DFT results

Formula  Space group  Theory  Remark  Result
MgAgInGa  Cm  MACE-MPA-0 (machine-learned potential)  -  shear modulus (Hill average) 10.78 GPa; Young's modulus (Hill average) 29.98 GPa; elastic constant C11 64.80 GPa; elastic constant C12 46.51 GPa; elastic constant C13 32.09 GPa; elastic constant C33 62.93 GPa
Ga2Al2NSb3  Cm  PET-OMat-S (machine-learned potential)  -  shear modulus (Hill average) 25.08 GPa; Young's modulus (Hill average) 65.68 GPa; Poisson's ratio (Hill average) 0.309; longitudinal speed of sound in a polycrystal 4.286 km/s; transverse speed of sound in a polycrystal 2.252 km/s; elastic Debye temperature 259.8 K
In3B2P3As2  Imm2  MACE-MPA-0 (machine-learned potential)  -  shear modulus (Hill average) 25.13 GPa; Young's modulus (Hill average) 67.54 GPa; Poisson's ratio (Hill average) 0.344; Vickers hardness (empirical estimate) 3.795 GPa; longitudinal speed of sound in a polycrystal 4.676 km/s; transverse speed of sound in a polycrystal 2.282 km/s
CuGePTe  R3m  SevenNet-0 (machine-learned potential)  -  shear modulus (Hill average) 5.92 GPa; Young's modulus (Hill average) 17.18 GPa; elastic constant C11 68.88 GPa; elastic constant C12 61.41 GPa; elastic constant C13 51.04 GPa; elastic constant C33 70.27 GPa
Ca2Rh2Ag  Immm  PET-OMAD-S (machine-learned potential)  -  shear modulus (Hill average) 31.56 GPa; Young's modulus (Hill average) 84.03 GPa; Poisson's ratio (Hill average) 0.331; longitudinal speed of sound in a polycrystal 4.430 km/s; transverse speed of sound in a polycrystal 2.224 km/s; elastic Debye temperature 271.3 K
BaAuNiGa  R3m  MACE-MPA-0 (machine-learned potential)  -  shear modulus (Hill average) 10.06 GPa; Young's modulus (Hill average) 28.32 GPa; elastic constant C11 87.90 GPa; elastic constant C12 74.95 GPa; elastic constant C13 23.42 GPa; elastic constant C33 68.17 GPa
Mg2YSnN  P4/mmm  PET-OMat-S (machine-learned potential)  -  shear modulus (Hill average) 58.71 GPa; Young's modulus (Hill average) 141.9 GPa; elastic constant C11 133.9 GPa; elastic constant C12 59.94 GPa; elastic constant C13 41.30 GPa; elastic constant C33 179.5 GPa
CsBaCO3F  P-6m2  SevenNet-l3i5 (machine-learned potential)  -  shear modulus (Hill average) 14.96 GPa; Young's modulus (Hill average) 39.27 GPa; elastic constant C11 61.65 GPa; elastic constant C12 32.14 GPa; elastic constant C13 16.53 GPa; elastic constant C33 62.25 GPa
AgIn5  P4/mmm  MACE-MPA-0 (machine-learned potential)  -  shear modulus (Hill average) 4.58 GPa; Young's modulus (Hill average) 13.19 GPa; elastic constant C11 48.39 GPa; elastic constant C12 31.46 GPa; elastic constant C13 32.77 GPa; elastic constant C33 41.70 GPa
HfMo2NbN4  Pmm2  DFT-PBEsol  -  shear modulus (Hill average) 188.7 GPa; Young's modulus (Hill average) 477.1 GPa; Poisson's ratio (Hill average) 0.264; longitudinal speed of sound in a polycrystal 7.514 km/s; transverse speed of sound in a polycrystal 4.252 km/s; elastic Debye temperature 646.5 K
Tl2SbBi  I-42d  PET-OMAD-S (machine-learned potential)  -  shear modulus (Hill average) 12.57 GPa; Young's modulus (Hill average) 33.57 GPa; elastic constant C11 44.21 GPa; elastic constant C12 29.28 GPa; elastic constant C13 28.81 GPa; elastic constant C33 44.82 GPa
Ti3IrCo2  P4/mmm  DFT (r2SCAN)  doubtful  shear modulus (Hill average) 90.24 GPa; Young's modulus (Hill average) 233.3 GPa; elastic constant C11 290.2 GPa; elastic constant C12 137.0 GPa; elastic constant C13 130.6 GPa; elastic constant C33 311.0 GPa
Cd2Ge2As3P  C2  PET-MAD-S 1.6 (machine-learned potential)  -  shear modulus (Hill average) 30.04 GPa; Young's modulus (Hill average) 77.88 GPa; highest zone-centre vibration of the computed cell 346.0 cm⁻¹; energy of mixing from CdGeP2 and CdGeAs2 in the I-42d structure 1.907 meV/atom; Poisson's ratio (Hill average) 0.296; longitudinal speed of sound in a polycrystal 4.425 km/s
YPdAs  F-43m  PET-OMAD-S+D3(BJ) (machine-learned potential)  -  shear modulus (Hill average) 46.80 GPa; Young's modulus (Hill average) 124.2 GPa; elastic constant C11 169.4 GPa; elastic constant C12 95.35 GPa; elastic constant C44 54.72 GPa; Poisson's ratio (Hill average) 0.328
WRu3Si4  R3  SevenNet-l3i5 (machine-learned potential)  -  shear modulus (Hill average) 61.63 GPa; Young's modulus (Hill average) 165.2 GPa; elastic constant C11 283.5 GPa; elastic constant C12 154.2 GPa; elastic constant C13 99.21 GPa; elastic constant C33 280.6 GPa
Ga4Se2Te3S  P1  PET-OMat-S (machine-learned potential)  -  shear modulus (Hill average) 16.91 GPa; Young's modulus (Hill average) 40.63 GPa; highest zone-centre vibration of the computed cell 283.5 cm⁻¹; energy of mixing from Ga2SeTe2 and Ga2SeS2 in the Imm2 structure 15.51 meV/atom; Poisson's ratio (Hill average) 0.201; longitudinal speed of sound in a polycrystal 3.068 km/s